Simulation summary

| Compound | Space group | System | Functional | Remark | Result |
|---|---|---|---|---|---|
| Sr2VN3 | Cmce, No. 64 | free carriers (electrons) | r²SCAN with spin–orbit coupling | - | Seebeck coefficient at 300 K and a carrier concentration of 1e+18 cm⁻³ -510 μV/K; Seebeck coefficient at 300 K and a carrier concentration of 1e+19 cm⁻³ -314 μV/K; Seebeck coefficient at 300 K and a carrier concentration of 1e+20 cm⁻³ -140 μV/K; Seebeck coefficient at 300 K and a carrier concentration of 1e+21 cm⁻³ -38 μV/K |
| Sr2InF7 | P21/c, No. 14 | free carriers (electrons) | HSE06 with spin–orbit coupling | - | Seebeck coefficient at 300 K and a carrier concentration of 1e+18 cm⁻³ -424 μV/K; Seebeck coefficient at 300 K and a carrier concentration of 1e+19 cm⁻³ -229 μV/K; Seebeck coefficient at 300 K and a carrier concentration of 1e+20 cm⁻³ -75 μV/K |
| Sr2PO3N | Pnma, No. 62 | valence-band holes | r²SCAN with spin–orbit coupling | - | Seebeck coefficient at 300 K and a carrier concentration of 1e+18 cm⁻³ 656 μV/K; Seebeck coefficient at 300 K and a carrier concentration of 1e+19 cm⁻³ 457 μV/K; Seebeck coefficient at 300 K and a carrier concentration of 1e+20 cm⁻³ 260 μV/K; Seebeck coefficient at 300 K and a carrier concentration of 1e+21 cm⁻³ 73 μV/K |
| BaCdSbF | P4/nmm, No. 129 | free carriers (electrons) | HSE06 with spin–orbit coupling | - | Seebeck coefficient at 300 K and a carrier concentration of 1e+18 cm⁻³ -360 μV/K; Seebeck coefficient at 300 K and a carrier concentration of 1e+19 cm⁻³ -177 μV/K; Seebeck coefficient at 300 K and a carrier concentration of 1e+20 cm⁻³ -44 μV/K |
| MgIn2SnAs4 | I-42m, No. 121 | free carriers (electrons) | HSE06 with spin–orbit coupling | - | Seebeck coefficient at 300 K and a carrier concentration of 1e+18 cm⁻³ -157 μV/K; Seebeck coefficient at 300 K and a carrier concentration of 1e+19 cm⁻³ -48 μV/K |
| MgTiRhAl | F-43m, No. 216 | free carriers (electrons) | HSE06 with spin–orbit coupling | - | Seebeck coefficient at 300 K and a carrier concentration of 1e+18 cm⁻³ -614 μV/K; Seebeck coefficient at 300 K and a carrier concentration of 1e+19 cm⁻³ -416 μV/K; Seebeck coefficient at 300 K and a carrier concentration of 1e+20 cm⁻³ -225 μV/K; Seebeck coefficient at 300 K and a carrier concentration of 1e+21 cm⁻³ -79 μV/K |
| Ca4Ti3O10 | Pbca, No. 61 | valence-band holes | HSE06 | The holes are so heavy that they may hop rather than move in bands, which the calculation assumes | Seebeck coefficient at 300 K and a carrier concentration of 1e+18 cm⁻³ 786 μV/K; Seebeck coefficient at 300 K and a carrier concentration of 1e+19 cm⁻³ 588 μV/K; Seebeck coefficient at 300 K and a carrier concentration of 1e+20 cm⁻³ 389 μV/K; Seebeck coefficient at 300 K and a carrier concentration of 1e+21 cm⁻³ 191 μV/K |
| Sn4Te3Se | Cmmm | holes | HSE06 with spin–orbit coupling | - | Seebeck coefficient at 300 K and a carrier concentration of 1e+18 cm⁻³ -12 μV/K; Seebeck coefficient at 300 K and a carrier concentration of 1e+19 cm⁻³ 56 μV/K; Seebeck coefficient at 300 K and a carrier concentration of 1e+20 cm⁻³ 67 μV/K |
| Ga5P3Se3 | Pmm2, No. 25 | valence-band holes | r²SCAN with spin–orbit coupling | The undoped crystal's own electrons and holes change the coefficient by 10 μV/K or more up to 10¹⁸ per cm³ at 900 K, and the second set's often at heavier doping and lower temperature too. Those values hang on the gap, and on giving electrons and holes the same relaxation time. r2SCAN usually makes a gap too narrow. HSE06 gives these bands a gap of 1.58 eV | Seebeck coefficient at 300 K and a carrier concentration of 1e+18 cm⁻³ 527 μV/K; Seebeck coefficient at 300 K and a carrier concentration of 1e+19 cm⁻³ 329 μV/K; Seebeck coefficient at 300 K and a carrier concentration of 1e+20 cm⁻³ 136 μV/K; Seebeck coefficient at 300 K and a carrier concentration of 1e+21 cm⁻³ 26 μV/K |
| KTlO2 | R-3m, No. 166 | free carriers (electrons) | r²SCAN with spin–orbit coupling | - | Seebeck coefficient at 300 K and a carrier concentration of 1e+18 cm⁻³ -351 μV/K; Seebeck coefficient at 300 K and a carrier concentration of 1e+19 cm⁻³ -167 μV/K; Seebeck coefficient at 300 K and a carrier concentration of 1e+20 cm⁻³ -48 μV/K |
| InSiTe | R-3m | holes | r²SCAN with spin–orbit coupling | The undoped crystal's own electrons and holes change the coefficient by 10 μV/K or more up to 10¹⁸ per cm³ at 600 K and up to 10¹⁹ at 900 K, and the second set's often at heavier doping and lower temperature too. Those values, of which some even have their sign reversed, hang on the gap, and on giving electrons and holes the same relaxation time. r2SCAN usually makes a gap too narrow. HSE06 gives these bands a gap of 0.78 eV | Seebeck coefficient at 300 K and a carrier concentration of 1e+18 cm⁻³ 374 μV/K; Seebeck coefficient at 300 K and a carrier concentration of 1e+19 cm⁻³ 189 μV/K; Seebeck coefficient at 300 K and a carrier concentration of 1e+20 cm⁻³ 61 μV/K |
| Mg3Sn(CO3)4 | R32 | holes | HSE06 with spin–orbit coupling | The holes are so heavy that they may hop rather than move in bands, which the calculation assumes | Seebeck coefficient at 300 K and a carrier concentration of 1e+18 cm⁻³ 752 μV/K; Seebeck coefficient at 300 K and a carrier concentration of 1e+19 cm⁻³ 553 μV/K; Seebeck coefficient at 300 K and a carrier concentration of 1e+20 cm⁻³ 355 μV/K; Seebeck coefficient at 300 K and a carrier concentration of 1e+21 cm⁻³ 160 μV/K |
| ZnMoN2 | P63/mmc, No. 194 | free carriers (electrons) | r²SCAN with spin–orbit coupling | The undoped crystal's own electrons and holes change the coefficient by 10 μV/K or more up to 10¹⁸ per cm³ at 600 K and up to 10¹⁹ at 900 K, and the second set's often at heavier doping and lower temperature too. Those values hang on the gap, and on giving electrons and holes the same relaxation time. r2SCAN usually makes a gap too narrow. HSE06 gives these bands a gap of 0.98 eV | Seebeck coefficient at 300 K and a carrier concentration of 1e+18 cm⁻³ -568 μV/K; Seebeck coefficient at 300 K and a carrier concentration of 1e+19 cm⁻³ -371 μV/K; Seebeck coefficient at 300 K and a carrier concentration of 1e+20 cm⁻³ -183 μV/K; Seebeck coefficient at 300 K and a carrier concentration of 1e+21 cm⁻³ -55 μV/K |
| LaY3S6 | P21/m, No. 11 | free carriers (electrons) | HSE06 with spin–orbit coupling | - | Seebeck coefficient at 300 K and a carrier concentration of 1e+18 cm⁻³ -453 μV/K; Seebeck coefficient at 300 K and a carrier concentration of 1e+19 cm⁻³ -259 μV/K; Seebeck coefficient at 300 K and a carrier concentration of 1e+20 cm⁻³ -96 μV/K; Seebeck coefficient at 300 K and a carrier concentration of 1e+21 cm⁻³ -19 μV/K |
| KHoS2 | R-3m | electrons | r²SCAN with spin–orbit coupling | - | Seebeck coefficient at 300 K and a carrier concentration of 1e+18 cm⁻³ -535 μV/K; Seebeck coefficient at 300 K and a carrier concentration of 1e+19 cm⁻³ -338 μV/K; Seebeck coefficient at 300 K and a carrier concentration of 1e+20 cm⁻³ -156 μV/K; Seebeck coefficient at 300 K and a carrier concentration of 1e+21 cm⁻³ -43 μV/K |
| niobium oxytrichloride | P-421m, No. 113 | valence-band holes | r²SCAN with spin–orbit coupling | The holes are so heavy that they may hop rather than move in bands, which the calculation assumes | Seebeck coefficient at 300 K and a carrier concentration of 1e+18 cm⁻³ 796 μV/K; Seebeck coefficient at 300 K and a carrier concentration of 1e+19 cm⁻³ 598 μV/K; Seebeck coefficient at 300 K and a carrier concentration of 1e+20 cm⁻³ 399 μV/K; Seebeck coefficient at 300 K and a carrier concentration of 1e+21 cm⁻³ 198 μV/K |
| CaFe2O4-type strontium scandate | - | valence-band holes | HSE06 with spin–orbit coupling | - | Seebeck coefficient at 300 K and a carrier concentration of 1e+18 cm⁻³ 666 μV/K; Seebeck coefficient at 300 K and a carrier concentration of 1e+19 cm⁻³ 468 μV/K; Seebeck coefficient at 300 K and a carrier concentration of 1e+20 cm⁻³ 276 μV/K; Seebeck coefficient at 300 K and a carrier concentration of 1e+21 cm⁻³ 104 μV/K |
| KBiSe2 | R-3m | electrons | HSE06 with spin–orbit coupling | - | Seebeck coefficient at 300 K and a carrier concentration of 1e+18 cm⁻³ -350 μV/K; Seebeck coefficient at 300 K and a carrier concentration of 1e+19 cm⁻³ -168 μV/K; Seebeck coefficient at 300 K and a carrier concentration of 1e+20 cm⁻³ -58 μV/K |
| Cu2MoO4 | Fd-3m, No. 227 | free carriers (electrons) | r²SCAN with spin–orbit coupling | The undoped crystal's own electrons and holes change the coefficient by 10 μV/K or more up to 10¹⁹ per cm³ at 900 K, and the second set's often at heavier doping and lower temperature too. Those values hang on the gap, and on giving electrons and holes the same relaxation time. r2SCAN usually makes a gap too narrow. HSE06 gives these bands a gap of 1.94 eV | Seebeck coefficient at 300 K and a carrier concentration of 1e+18 cm⁻³ -702 μV/K; Seebeck coefficient at 300 K and a carrier concentration of 1e+19 cm⁻³ -505 μV/K; Seebeck coefficient at 300 K and a carrier concentration of 1e+20 cm⁻³ -316 μV/K; Seebeck coefficient at 300 K and a carrier concentration of 1e+21 cm⁻³ -173 μV/K |
| barium gallate | Ama2, No. 40 | valence-band holes | r²SCAN with spin–orbit coupling | - | Seebeck coefficient at 300 K and a carrier concentration of 1e+18 cm⁻³ 695 μV/K; Seebeck coefficient at 300 K and a carrier concentration of 1e+19 cm⁻³ 497 μV/K; Seebeck coefficient at 300 K and a carrier concentration of 1e+20 cm⁻³ 307 μV/K; Seebeck coefficient at 300 K and a carrier concentration of 1e+21 cm⁻³ 146 μV/K |
| calcium pyroborate | P21/c, No. 14 | valence-band holes | HSE06 with spin–orbit coupling | - | Seebeck coefficient at 300 K and a carrier concentration of 1e+18 cm⁻³ 710 μV/K; Seebeck coefficient at 300 K and a carrier concentration of 1e+19 cm⁻³ 512 μV/K; Seebeck coefficient at 300 K and a carrier concentration of 1e+20 cm⁻³ 314 μV/K; Seebeck coefficient at 300 K and a carrier concentration of 1e+21 cm⁻³ 118 μV/K |
| LaInO3 | P63/mmc | electrons | r²SCAN with spin–orbit coupling | - | Seebeck coefficient at 300 K and a carrier concentration of 1e+18 cm⁻³ -377 μV/K; Seebeck coefficient at 300 K and a carrier concentration of 1e+19 cm⁻³ -189 μV/K; Seebeck coefficient at 300 K and a carrier concentration of 1e+20 cm⁻³ -60 μV/K |
| anticotunnite lithium oxide | - | free carriers (electrons) | r²SCAN with spin–orbit coupling | - | Seebeck coefficient at 300 K and a carrier concentration of 1e+18 cm⁻³ -465 μV/K; Seebeck coefficient at 300 K and a carrier concentration of 1e+19 cm⁻³ -271 μV/K; Seebeck coefficient at 300 K and a carrier concentration of 1e+20 cm⁻³ -104 μV/K; Seebeck coefficient at 300 K and a carrier concentration of 1e+21 cm⁻³ -26 μV/K |
| ZnInGaTe2Se2 | P1, No. 1 | valence-band holes | r²SCAN with spin–orbit coupling | - | Seebeck coefficient at 300 K and a carrier concentration of 1e+18 cm⁻³ 453 μV/K; Seebeck coefficient at 300 K and a carrier concentration of 1e+19 cm⁻³ 266 μV/K; Seebeck coefficient at 300 K and a carrier concentration of 1e+20 cm⁻³ 127 μV/K; Seebeck coefficient at 300 K and a carrier concentration of 1e+21 cm⁻³ 51 μV/K |
| molybdenum trioxide | Cmcm, No. 63 | free carriers (electrons) | HSE06 with spin–orbit coupling | - | Seebeck coefficient at 300 K and a carrier concentration of 1e+18 cm⁻³ -576 μV/K; Seebeck coefficient at 300 K and a carrier concentration of 1e+19 cm⁻³ -383 μV/K; Seebeck coefficient at 300 K and a carrier concentration of 1e+20 cm⁻³ -210 μV/K; Seebeck coefficient at 300 K and a carrier concentration of 1e+21 cm⁻³ -54 μV/K |
| GeP2Se6 | R3, No. 146 | free carriers (electrons) | HSE06 with spin–orbit coupling | - | Seebeck coefficient at 300 K and a carrier concentration of 1e+18 cm⁻³ -307 μV/K; Seebeck coefficient at 300 K and a carrier concentration of 1e+19 cm⁻³ -131 μV/K; Seebeck coefficient at 300 K and a carrier concentration of 1e+20 cm⁻³ -49 μV/K; Seebeck coefficient at 300 K and a carrier concentration of 1e+21 cm⁻³ -55 μV/K |
| zinc rhodium oxide | Fd-3m, No. 227 | valence-band holes | r²SCAN with spin–orbit coupling | The undoped crystal's own electrons and holes change the coefficient by 10 μV/K or more up to 10¹⁸ per cm³ at 900 K, and the second set's often at heavier doping and lower temperature too. Those values hang on the gap, and on giving electrons and holes the same relaxation time. r2SCAN usually makes a gap too narrow. HSE06 gives these bands a gap of 2.92 eV | Seebeck coefficient at 300 K and a carrier concentration of 1e+18 cm⁻³ 780 μV/K; Seebeck coefficient at 300 K and a carrier concentration of 1e+19 cm⁻³ 582 μV/K; Seebeck coefficient at 300 K and a carrier concentration of 1e+20 cm⁻³ 385 μV/K; Seebeck coefficient at 300 K and a carrier concentration of 1e+21 cm⁻³ 199 μV/K |
| MgTiIrGa | F-43m, No. 216 | free carriers (electrons) | r²SCAN with spin–orbit coupling | The undoped crystal's own electrons and holes change the coefficient by 10 μV/K or more up to 10¹⁹ per cm³ at 900 K, and the second set's often at heavier doping and lower temperature too. Those values hang on the gap, and on giving electrons and holes the same relaxation time. HSE06 gives these bands a gap of 1.49 eV | Seebeck coefficient at 300 K and a carrier concentration of 1e+18 cm⁻³ -741 μV/K; Seebeck coefficient at 300 K and a carrier concentration of 1e+19 cm⁻³ -543 μV/K; Seebeck coefficient at 300 K and a carrier concentration of 1e+20 cm⁻³ -350 μV/K; Seebeck coefficient at 300 K and a carrier concentration of 1e+21 cm⁻³ -181 μV/K |
| calcium zinc arsenate hydroxide | P212121, No. 19 | free carriers (electrons) | r²SCAN with spin–orbit coupling | - | Seebeck coefficient at 300 K and a carrier concentration of 1e+18 cm⁻³ -383 μV/K; Seebeck coefficient at 300 K and a carrier concentration of 1e+19 cm⁻³ -194 μV/K; Seebeck coefficient at 300 K and a carrier concentration of 1e+20 cm⁻³ -59 μV/K |
| Pd(SO4)2 | C2/m | electrons | r²SCAN with spin–orbit coupling | The undoped crystal's own electrons and holes change the coefficient by 10 μV/K or more up to 10¹⁸ per cm³ at 900 K, and the second set's often at heavier doping and lower temperature too. Those values hang on the gap, and on giving electrons and holes the same relaxation time. r2SCAN usually makes a gap too narrow. HSE06 gives these bands a gap of 2.83 eV | Seebeck coefficient at 300 K and a carrier concentration of 1e+18 cm⁻³ -657 μV/K; Seebeck coefficient at 300 K and a carrier concentration of 1e+19 cm⁻³ -460 μV/K; Seebeck coefficient at 300 K and a carrier concentration of 1e+20 cm⁻³ -266 μV/K; Seebeck coefficient at 300 K and a carrier concentration of 1e+21 cm⁻³ -106 μV/K |
| K2NaGaP2 | Ibam, No. 72 | free carriers (electrons) | r²SCAN with spin–orbit coupling | - | Seebeck coefficient at 300 K and a carrier concentration of 1e+18 cm⁻³ -523 μV/K; Seebeck coefficient at 300 K and a carrier concentration of 1e+19 cm⁻³ -328 μV/K; Seebeck coefficient at 300 K and a carrier concentration of 1e+20 cm⁻³ -158 μV/K; Seebeck coefficient at 300 K and a carrier concentration of 1e+21 cm⁻³ -89 μV/K |
| Sr3Sc2O6 | I4/mmm, No. 139 | valence-band holes | HSE06 with spin–orbit coupling | - | Seebeck coefficient at 300 K and a carrier concentration of 1e+18 cm⁻³ 559 μV/K; Seebeck coefficient at 300 K and a carrier concentration of 1e+19 cm⁻³ 361 μV/K; Seebeck coefficient at 300 K and a carrier concentration of 1e+20 cm⁻³ 165 μV/K; Seebeck coefficient at 300 K and a carrier concentration of 1e+21 cm⁻³ 50 μV/K |